formula, space group, case, functional, calculated E_g^dir [eV]
Ag₂ZnSnS₄, I-42m, ε_biax = +0.5% in the (001) plane, r²SCAN+rVV10, 0.632
MgAgScTe3, Cm, -, DFT-HSE06, 2.268
Na2In2OSe3, C2, on the lattice of Na2Ga2OSe3, HISS, 2.896
MgHgZnSe₃, Pmm2, -, DFT-HSE06, 1.475